First-principles data

Compound & Symmetry & System & Functional & Result \\
\hline
Be$_2$SSe & P$\bar{4}$m2, tetragonal & +1% biaxial strain in the (100) plane & SCAN & computed smallest direct gap 3.190 eV \\
Ca$_2$GaSr & P4/mmm, tetragonal & - & HSE & volume 36.8 Å³/atom \\
KRb3Sr4Bi2As2 & Imm2 & - & Hartree-Fock+SOC & energy of mixing from KRb3Sr4Bi4 and KRb3Sr4As4 in the I4mm structure 7.892 meV/atom \\
CHgN$_2$ & P2$_1$/c, monoclinic & -2.4% uniaxial strain along [001] & r²SCAN+rVV10 & computed band gap 2.16 eV \\
AuGaSe$_2$ & R$\bar{3}$m, rhombohedral & - & PET-OMat-S (machine-learned potential) & energy of formation -0.28 eV/atom \\
Ni$_2$SiSr & R$\bar{3}$m, rhombohedral & - & SCAN+rVV10 & density of states within about 0.2 eV of the Fermi level 0.571 states/eV per atom; mean Fermi velocity 5.153 10⁵ m/s \\
GaOs & Pm$\bar{3}$m, cubic & - & r²SCAN+rVV10 & volume 13.7 Å³/atom \\
wurtz-stannite Ag$_2$CdS$_4$Si & - & +1.2% shear strain between [010] and [100] & GGA-PBEsol & energy relative to the unstrained cell 0.154 meV/atom; shear stress 0.191 GPa \\
H$_2$O$_2$SSeY$_2$ & Pm, monoclinic & on the lattice of In2H2O2SeS & r²SCAN & static permittivity 9.3 \\
BaBe$_2$P$_2$ & I4/mmm, tetragonal & - & r²SCAN & computed smallest direct gap 0.595 eV \\
CaO$_4$Ra$_3$ & Cmmm, orthorhombic & - & HSE & computed band gap 2.90 eV \\
NbO$_6$SbSr & P312, trigonal & - & PET-OMat-S+D3(BJ) (machine-learned potential) & volume 14.7 Å³/atom \\
NaLi3Cu4S4 & C2/m & - & r²SCAN & computed band gap 1.08 eV \\
MnRuSn4 & I422 & - & GGA-PBEsol & density of states within about 0.4 eV of the Fermi level 0.535 states/eV per atom; spin polarisation near the Fermi level -25.09 %; highest zone-centre vibration of the computed cell 228.2 cm⁻¹; largest spin moment on one atom 2.759 μB; energy of mixing from MnSn2 and RuSn2 in the I4/mcm structure -20.25 meV/atom \\
NaScCdCl6 & P3 & - & BLYP & volume 24.2 Å³/atom \\
Cs$_5$FH$_4$ & R$\bar{3}$m, rhombohedral & - & SevenNet-l3i5 (machine-learned potential) & volume 33.0 Å³/atom \\